PBEsol run on rhombohedral CNTi2 (R-3m), neutral N vacancy (VN), 28-site supercell finished: density of electronic states g(E) within roughly 0.4 eV on either side of the Fermi level = 0.291 states/eV per atom
PBEsol run on γ′-Co3Ta finished: E_f = -0.25 eV atom⁻¹
PBE run on tetragonal AlCu2IN2 (I-4m2), (100) slab, thickness t = 7.6 Å finished: surface energy = 0.02 J/m2
PET-OMat-S (machine-learned potential) run on tetragonal AgHf2 (I4/mmm) finished: E_f = -0.13 eV atom⁻¹